Simulation summary

Calculations on lanthanum diantimonide (Cmce) (under biaxial strain of -1.2% in the (001) plane) with GGA-PBEsol (remark: doubtful) yield an electronic density of states near the Fermi level (within about 0.4 eV) of 0.371 states/eV per atom and a strain-induced change in total energy of 2.706 meV atom⁻¹.
With LDA, we obtain for MnTi2O4 spinel an electronic density of states near the Fermi level (within about 0.4 eV) of 0.590 states/eV per atom, a spin polarisation of the electronic states near the Fermi level of -28.64 % and a maximum spin magnetic moment on a single atom of 4.042 μ_B.
Calculations on LaFe4P12 (Im-3) (+0.75% biaxial strain in the (001) plane) with r²SCAN+rVV10 (remark: doubtful) yield an electronic density of states near the Fermi level (within about 0.4 eV) of 0.291 states/eV per atom.
With GFN1-xTB (tight binding), we obtain for AlB7N6P2 (Pm) (at 1.5 GPa) an electronic density of states near the Fermi level (within about 0.4 eV) of 0.178 states/eV per atom.